Simulation summary

Within r2SCAN, averaged at 300 K, over all directions, chalcopyrite CuAlS2 (space group I-42d) is found to have an average effective mass of holes of 1.53 m_0. As measured, it has a hole mass of 1.1 m_e (single crystal, heavy holes, topmost valence band V1, from exciton translation mass 1.0-1.3, exciton reflectivity analysis).
Within r2SCAN, RuSi<sub>2</sub>(211) (space group Cmce, no. 64) is found to have a γ<sub>surf</sub> of 1.90 J m-2.
InMg<sub>2</sub>CuS<sub>4</sub> (space group Pmn2<sub>1</sub>, no. 31) was studied in r2SCAN, where its E<sub>f</sub> equals -1.14 eV atom⁻¹.
PbCu<sub>2</sub>Tm<sub>2</sub> (space group P4/mbm, no. 127) was studied in r2SCAN, where its mass per unit volume equals 10.88 g/cm³, its energy relative to the most stable decomposition products equals 26 meV atom⁻¹ and its D(E<sub>F</sub>) equals 0.43 per eV per atom.
Within r2SCAN, Y<sub>3</sub>Gd<sub>5</sub>O<sub>12</sub> (space group C2/c, no. 15) is found to have a bulk modulus B<sub>0</sub> of 144 GPa.
1T-NiLi<sub>2</sub>O<sub>2</sub> was studied in r2SCAN+U (on a learned potential's structures, which DFT didn't relax again where its forces were small, with any size correction from that potential's own relaxations), where its migration energy E<sub>m</sub> of Cu_i along the easiest route equals 0.881 eV.
Within r2SCAN+rVV10, Zn<sub>2</sub>Mg<sub>6</sub>Sr (space group P4/mmm, no. 123) is found to have a volume per atom of 23.2 A^3/atom.
Within HSE06, Ga<sub>9</sub>ZnAs<sub>9</sub>S (space group R3m, no. 160) is found to have a computed E<sub>g</sub>^SOC of 1.11 eV.